Task: estimate the r2SCAN+D3(BJ)-ATM result for Al substituting for Si (next to 4 Nb, 9 Si and 1 Ti) in TiNb2Si6 (space group C222) (1 in 24).
Answer: N(E) within ~0.4 eV of E$_{F}$ 0.269 states/eV per atom

Task: estimate the r²SCAN result for neutral tin on the silver site (next to 2 Ag, 8 Pd and 2 Sn) in monoclinic Pd$_{6}$Ag$_{5}$Sn (space group P2/m) (24-site supercell).
Answer: N(E) within ~0.4 eV of E$_{F}$ 0.297 states/eV per atom